Simulation summary

[PBEsol] Co2 Ga2 La1 [P4/nmm]: formation enthalpy = -0.4 eV per atom